surface-bound MoO2(HBr)(NH)Br on (001)-oriented, Mo/N-terminated beta-phase Mo2N by rev-vdW-DF2 (remark: some starts fell apart, so it may be short-lived) => Mo-N bond length within the adsorbate 1.99 Å, N-H bond length within the adsorbate 1.02 Å, longest Mo-O bond length within the adsorbate 1.92 Å